Calculated properties

| Compound | Symmetry | Case | Method | Remark | Lattice thermal conductivity (T = 300 K, boundary mean free path Λb = 20 nm) [W m⁻¹ K⁻¹] | Lattice thermal conductivity (T = 300 K, boundary mean free path Λb = 100 nm) [W m⁻¹ K⁻¹] | Lattice thermal conductivity (T = 300 K, boundary mean free path Λb = 1000 nm) [W m⁻¹ K⁻¹] |
|---|---|---|---|---|---|---|---|
| monoclinic HfO2 | P21/c | N on O's site, threefold O site, charge -1, no free-carrier scattering, 1e20 defects/cm³, averaged over directions | HSE06 (partly with r²SCAN force constants) + T-matrix and Boltzmann transport | the same calculation in r2SCAN missed its lab check on dopants that give free carriers; the defect's scattering is probably a little low; the host's anharmonic force constants fit less well than usual | 5.26 | 8.19 | 11.4 |